Ce2In, (11-20) slab, about 8 Å thick | DFT (PBEsol) | density of states N(E) averaged over approximately E_F ± 0.2 eV: 4.138 states/eV per atom | spin polarisation of the electronic states near the Fermi level: 60.60 % | max. atomic spin moment m_s: 0.986 μ_B
Ti3AuAl2 (Cmmm, No. 65), (010)-oriented surface, 17.6 Å film | DFT (r2SCAN) | density of states N(E) averaged over approximately E_F ± 0.2 eV: 1.068 states/eV per atom